First-principles data

[r2SCAN meta-GGA] V2WC3 (P63/mmc), (20-21) surface: surface formation energy = 3.0 J m-2
[r2SCAN meta-GGA] MgHfTaN3 (P63mc), (10-11) surface: surface formation energy = 2.4 J m-2
[r²SCAN+rVV10] SbPo2Te2(11-26) (R-3m, rhombohedral): surface formation energy = 0.3 J m-2
[r2SCAN meta-GGA] PtGe2 (Pnnm), (001) surface: surface formation energy = 1.1 J m-2